Simulation summary

| Formula | Space group | Case | Functional | Remark | Principal ⁶⁹Ga hyperfine value (smallest in size) [MHz] | Principal ⁶⁹Ga hyperfine value (middle in size) [MHz] | Principal ⁶⁹Ga hyperfine value (largest in size) [MHz] |
|---|---|---|---|---|---|---|---|
| wurtzite GaN | P6_3mc, hexagonal | Fe–Be complex (Fe_Ga–Be_i), charge +2, spin 5/2, about Cs symmetry, nucleus: Ga with 4 N at 1.93 to 1.95 Å, 3.21 Å from the atom with the most spin, mean of 2 alike | HSE06 hybrid DFT | the isotropic part lacks core polarization | 5.18 | 5.98 | 8.94 |